Simulation summary

Calculations on InGa4Sb2As3 [Imm2] with PET-OMat-S (machine-learned potential) yield a Debye temperature (elastic) of 258.7 K.

Calculations on AuPb [P63/mmc] with GGA-PBEsol yield a Debye temperature (elastic) of 131.3 K.

In experiments on Ni (Fm-3m), the Debye temperature is 375 K (fcc, mean value). With r²SCAN+rVV10, we obtain for face-centered cubic Ni a Debye temperature (elastic) of 519.1 K.

Calculations on Y<sub>2</sub>Au<sub>2</sub>ZnHg<sub>2</sub> [P-1] (P-1 order with 75% unlike pairs) with r²SCAN yield a Debye temperature (elastic) of 191.5 K.

With r²SCAN, we obtain for La<sub>4</sub>SbAs<sub>2</sub>Te [P2/m] a Debye temperature (elastic) of 255.4 K.

With r²SCAN, we obtain for BeCd<sub>3</sub>S<sub>2</sub>Te<sub>2</sub> [R3m] a Debye temperature (elastic) of 211.2 K.

Calculations on CdTiGa<sub>2</sub> [P4/mmm] with r²SCAN yield a Debye temperature (elastic) of 346.9 K.

Calculations on NbW<sub>2</sub>CoAl<sub>2</sub> [Pmma] with GGA-PBEsol yield a Debye temperature (elastic) of 286.0 K.

With GGA-PBEsol, we obtain for Hf<sub>2</sub>NbAl [Cmcm] a Debye temperature (elastic) of 276.7 K.

With r²SCAN, we obtain for TaW3Pt2 [Cmmm] a Debye temperature (elastic) of 287.4 K.

Calculations on Cs<sub>2</sub>PtAs<sub>2</sub> [Cmcm] with r²SCAN yield a Debye temperature (elastic) of 124.2 K.

Calculations on Hg<sub>2</sub>Zn<sub>5</sub>Te<sub>7</sub> [I-4m2] with r²SCAN yield a Debye temperature (elastic) of 193.6 K.

With PET-OMat-S (machine-learned potential), we obtain for ordered SrNi<sub>2</sub>Mg<sub>1.5</sub>Zn<sub>1.5</sub> [P2/m] a Debye temperature (elastic) of 307.2 K.

With GGA-PBEsol, we obtain for ordered Rb<sub>3</sub>OCl<sub>0.5</sub>Br<sub>0.5</sub> [Cmmm] a Debye temperature (elastic) of 169.4 K.

With r²SCAN, we obtain for HgAsSb [P4/nmm] a Debye temperature (elastic) of 150.8 K.

Calculations on BiNbO<sub>4</sub> [P2/c] with r²SCAN yield a Debye temperature (elastic) of 381.1 K.

Calculations on Y<sub>3</sub>ScAl<sub>4</sub>O<sub>12</sub> [Pm] with GGA-PBEsol yield a Debye temperature (elastic) of 738.9 K.

With GGA-PBEsol, we obtain for ZrGe [Pnma] a Debye temperature (elastic) of 411.2 K.

Calculations on TaMo [C2/m] with GGA-PBEsol yield a Debye temperature (elastic) of 347.7 K.

Calculations on RuAuNi4Si6 [Pmm2] with r²SCAN yield a Debye temperature (elastic) of 461.3 K.

With GGA-PBEsol, we obtain for BeSc2SiN4 [I-42m] a Debye temperature (elastic) of 550.3 K.

Calculations on ZnGeO<sub>3</sub> [Amm2] with SOGGA yield a Debye temperature (elastic) of 402.8 K.

With HSE, we obtain for Pb3ZnSSe3 [Cm] (on the lattice of Pb3CdSSe3) a Debye temperature (elastic) of 157.6 K.

Calculations on Al5NPAs3 [Imm2] with GFN1-xTB (tight binding) yield a Debye temperature (elastic) of 358.0 K.